Simulation summary

MoW3NiSi7 in Pmm2 was studied in DFT (PBEsol), where its average DOS within approximately ±0.4 eV of the Fermi level equals 0.537 states/eV per atom.
Pt<sub>2</sub>Si<sub>3</sub> in #116 was studied in r2SCAN meta-GGA, where its calculated E<sub>g</sub> equals 0.00 eV.
Within PET-MAD-S 1.6 (machine-learned potential), HgCu<sub>2</sub>SiSe<sub>2</sub>Te<sub>2</sub> in #39 is found to have a B<sub>0</sub> of 55 GPa.
Al<sub>3</sub>Ga<sub>4</sub>N<sub>3</sub>As<sub>4</sub> in #44 was studied in SevenNet-0 (machine-learned potential), where its softest optical mode frequency at q = 0 (negative if unstable) equals 45.53 cm-1.
Within HSE06 hybrid DFT, palladium sulfide in #194 (remark: doubtful) is found to have an average Fermi velocity of 4.833 10⁵ m/s.
MnTaNb in P3m1 was studied in MACE-MPA-0 (machine-learned potential), where its mean atomic volume equals 15.5 Å³ per atom.
Sc<sub>8</sub>AsPBi<sub>6</sub> in #71 (+0.5% biaxial strain in the (100) plane) was studied in SevenNet-l3i5 (machine-learned potential), where its energy relative to the unstrained structure equals 0.356 meV/atom and its average in-plane stress (tensile positive) equals 0.445 GPa.
Within SevenNet-0 (machine-learned potential), Al<sub>7</sub>Ni<sub>3</sub>Pt<sub>2</sub>Co<sub>2</sub> in #123 is found to have a mean atomic volume of 12.7 Å³ per atom.
Within HSE12, Ni<sub>2</sub>ZrSi<sub>2</sub> in #139 (+1% biaxial strain in the (100) plane) is found to have an average DOS within approximately ±0.2 eV of the Fermi level of 0.323 states/eV per atom, an energy relative to the unstrained structure of 2.718 meV/atom and an average in-plane stress (tensile positive) of 3.066 GPa.
Ni<sub>2</sub>MnAlC in #123 was studied in HSE06 hybrid DFT, where its enthalpy of formation equals -0.09 eV/atom.
Within MACE-MPA-0 (machine-learned potential), Ni<sub>6</sub>SnFe in #123 is found to have a softest optical mode frequency at q = 0 (negative if unstable) of 75.40 cm-1.
CuTiHf in #129 (+0.75% biaxial strain in the (110) plane) was studied in PET-MAD-S 1.6 (machine-learned potential), where its energy relative to the unstrained structure equals 0.969 meV/atom and its average in-plane stress (tensile positive) equals 1.246 GPa.